We ran DFT-LDA on Si substituting for Pb in α-PbO2 [Pbcn] (1 in 8) and found that its theoretical gap between filled and empty levels is 0.000 eV.
When Al substituting for Ga (site 1 of 4) in Ga4P3As [Pm] (1 in 16) is calculated with r2SCAN meta-GGA, the lattice constant a is 6.726 Å, the lattice constant b is 3.883 Å, the lattice constant c is 6.820 Å, the mean distance from the doped site to its 4 nearest neighbours is 2.411 Å and the change in volume per atom is 0.188 %.
When Ni2AuCu [I-4m2] is calculated with r2SCAN meta-GGA (remark: doubtful), the volume is 12.5 Å³/atom.
When a (11-20)-oriented film of Ti2InN (film thickness ~9 Å, plane indexed on the ordered lattice, Sc replacing the outermost In atoms) is calculated with HSE06 hybrid DFT (remark: doubtful), the work function is 3.24 eV.
When a (010)-oriented film of FeCo5 (t ≈ 10 Å, outermost Co atoms replaced with Ni) is calculated with DFT (PBEsol), the mean distance to the nearest neighbour is 2.408 Å, the height between the outermost atoms is 8.634 Å and the distance from a replaced site to the nearest atom of the rest of the film is 2.408 Å.
We ran BEEF-vdW on a neutral antimony monovacancy (V_Sb) (site 5 of 5) in BiSb5Se2Te7 [P3m1] (45 atoms per supercell, pure elements as reference) (remark: doubtful: it includes the strain energy of another functional's geometry) and found that its formation energy is 1.24 eV.
When a (101) film of Mg3AuAg2 (about 9 Å thick ({310} on the underlying cubic axes), with Cu for the outermost Ag) is calculated with HSE06 hybrid DFT, the work function is 3.54 eV.
We ran DFT (PBEsol) on La2PbO5 [Pbam] and found that its formation energy is -2.54 eV/atom.
When FeRu3P4 [C2] is calculated with DFT (PBEsol) (remark: doubtful: the cell and its end members may not have kept one structure), the energy of mixing from RuP and FeP in the Immm structure is 25.47 meV/atom.
When Ca2In4O7N [P1] (far pair) is calculated with SOGGA11, the theoretical widest gap near the Fermi level is 1.121 eV and the theoretical gap between filled and empty levels is 0.160 eV.
We ran HSE06 hybrid DFT on a manganese-for-zirconium substitution (Mn_Zr) (next to 2 Nb and 6 Rh) in Zr6NbRh5 [C2/m] (1 in every 12 substituted) and found that its density of states within about 0.4 eV of the Fermi level is 0.492 states/eV per atom, its spin polarisation near the Fermi level is 11.95 %, its net spin moment of the cell is 5.179 μB and its largest spin moment on one atom is 4.414 μB.
When a neutral arsenic monovacancy (V_As) (site 1 of 4) in In2GaAs2Sb [Pmm2] (24 atoms per supercell, pure elements as reference) is calculated with r2SCAN meta-GGA, the formation energy is 2.72 eV.
We ran DFT-LDA on C substituting for N (site 2 of 2) in Ga6N2PAs3 [P1] (1 in 4) and found that its density of states within about 0.4 eV of the Fermi level is 0.128 states/eV per atom.
When a cadmium-for-tantalum substitution (Cd_Ta) in monoclinic lanthanum tantalate (1 in every 4 substituted) is calculated with r2SCAN meta-GGA (remark: doubtful), the net spin moment of the cell is 1 μB.
We ran SCAN+rVV10 on the (111) surface of Y3Al [Pm-3m] (8.2 Å film) and found that its density of states within about 0.2 eV of the Fermi level is 1.158 states/eV per atom.
We ran SevenNet-l3i5 (machine-learned potential) on Te substituting for Sb (site 3 of 3) in In6P2AsSb3 [Pm] (1 in 6) and found that its substitution energy is -0.29 eV.
When La3FeC3 [Cmcm] is calculated with HSE06 hybrid DFT (remark: doubtful: it includes the strain energy of another functional's geometry), the formation energy is 0.01 eV/atom.
When Hf3Ti2TaN6 [C2/m] is calculated with DFT (PBEsol) (remark: without LO-TO splitting), the highest zone-center phonon is 587 cm-1.
We ran DFT (PBEsol) on TaNb3AsP3 [C2] and found that its formation energy is -0.99 eV/atom.
When Co3CuNi4 [P2/m] is calculated with r2SCAN meta-GGA, the magnetic moment is 1.02 μB/atom.
When neutral interstitial tin (Sn_i) in Sn4Bi2P [R-3m] (28 atoms per supercell, pure elements as reference) is calculated with OFR2 (remark: doubtful: it includes the strain energy of another functional's geometry), the formation energy is 0.78 eV.
When MgCdSSe [P4/mmm] is calculated with PET-OMAD-S (machine-learned potential), the elastic constant C44 is 33.45 GPa, the Poisson's ratio (Hill average) is 0.277, the longitudinal speed of sound in a polycrystal is 4.911 km/s, the transverse speed of sound in a polycrystal is 2.728 km/s and the elastic Debye temperature is 332.3 K.
We ran DFT (PBEsol) on the (100) face of InAl4PSb4 [I-4] (4.8 Å slab) and found that its work function is 4.79 eV.
When a (110)-oriented film of MnNi2Al3 (t ≈ 8 Å, outermost Al atoms replaced with In) is calculated with DFT (PBEsol), the density of states within about 0.2 eV of the Fermi level is 0.504 states/eV per atom, the spin polarisation near the Fermi level is -3.31 % and the largest spin moment on one atom is 2.765 μB.